First-principles data

Compound & Symmetry & Case & Theory & Remark & Lattice thermal conductivity in the c direction at 300 K [W/(m K)] & expt. \\
\hline
Ca2TeF2 & I4/mmm & - & PBEsol & doubtful: two programs disagree under PBEsol & 3.138 & - \\
Hg2MgSTe2 & P3m1 & - & PBEsol & doubtful: two programs disagree under PBEsol & 0.674 & - \\
Cd5S2Se2Te & R3m & - & PBEsol & doubtful & 2.532 & - \\
Zn4Mg3Te7 & R3m & - & PBEsol & doubtful & 5.591 & - \\
ZnSiN2 & R-3m & pressure: 4 GPa & PBEsol & doubtful & 7.050 & - \\
Al2BAs3 & P3m1 & pressure: 4.5 GPa & r2SCAN & doubtful: two programs disagree under PBEsol & 38.31 & - \\
ordered Mg0.4Zn0.6S0.6Te0.4 & R3m & - & PBEsol & doubtful & 2.724 & - \\
AlBN2 & R3m & pressure: 5 GPa & PBEsol & doubtful & 42.95 & - \\
InAl3AsP3 & R3m & - & PBEsol & doubtful & 14.37 & - \\
SnAg2BeTe4 & I-42m & - & r2SCAN & doubtful: two programs disagree under PBEsol & 1.630 & - \\
Al2CO & R-3m & pressure: 6 GPa & r2SCAN & doubtful & 19.15 & - \\
Ga2InAs3 & P6_3mc & - & PBEsol & doubtful & 11.38 & - \\
MoN2 & P-6m2 & (0001) biaxial strain, ε = -3% & PBEsol & doubtful: two programs disagree under PBEsol & 251.8 & - \\
BeCd2STe2 & P63mc & - & r2SCAN & doubtful: two programs disagree under PBEsol & 2.362 & - \\
ordered Mg0.5Cd0.5O & R3m & (0001) biaxial strain, ε = +2.4% & PBEsol & doubtful: two programs disagree under PBEsol & 13.71 & - \\
WSe2 & P6_3mc & - & rVV10 & doubtful: the k-mesh, or the interpolation on it, may be too coarse & 1.220 & WSe2 (phase not stated): thermal conductivity 0.05 W/(m K) (along c, record low value, not typical of bulk crystal) \\
Cd5MgSe4Te2 & P31m & - & r2SCAN & doubtful & 3.384 & - \\
AlTe & R-3m & initial structure: R-3m & r2SCAN+D3(BJ) & doubtful: two programs disagree under rev-vdW-DF2 & 1.438 & - \\
ordered Ge0.25Si0.75 & P-4m2 & pressure: 2 GPa & PBEsol & doubtful: two programs disagree under PBEsol & 65.13 & Ge0.25Si0.75 (alloy, amorphous): thermal conductivity 0.76 W/(m K) (film, differential 3-omega) \\
ordered Cd0.5Hg0.5S & P3m1 & superlattice, 2/2 stacking & PBEsol & doubtful & 1.588 & - \\
In2Al3As4Bi & R3m & - & PBEsol & doubtful: two programs disagree under PBEsol & 3.956 & - \\
ordered Mg0.2Zn0.8Se & R3m & - & PBEsol & doubtful & 9.308 & - \\
TlYSTe & R3m & - & r2SCAN & doubtful: two programs disagree under PBEsol & 0.770 & - \\
GeSi5 & I-4m2 & - & PBEsol & doubtful: two programs disagree under PBEsol & 45.67 & - \\